1. intermediate minimum on the potential energy surface for the gas-phase ligand exchange Al(C2H5)F2 + Zn(C2H5)2 → Al(C2H5)2F + Zn(C2H5)F, singlet, with both the old and the new bonds: ωB97X-D3(BJ) interatomic distance R(Al-F) for the bond cleaved during the reaction 1.74 angstrom, Mayer bond order (MBO) of the Al–F bond cleaved during the reaction 0.76, interatomic distance R(Zn-C) for the bond cleaved during the reaction 2.09 angstrom, Mayer bond order (MBO) of the Zn–C bond cleaved during the reaction 0.62, separation of the aluminum and carbon atoms between which the reaction forms a bond 2.18 angstrom, Al-C Mayer bond order (bond formed by the reaction) 0.47